We ran MACE-MPA-0 (machine-learned potential) on Sr2PdAg (No. 123) and found that its Debye characteristic temperature from elastic data is 176.3 K.